Task: estimate the DFT (r2SCAN) result for Co7Ir [Fm-3m, No. 225].
Answer: energy of formation 0.01 eV per atom

Task: estimate the r2SCAN+U result for the (10-11) facet of Mn3PdF8 [R-3, No. 148].
Answer: surface energy 0.72 J/m²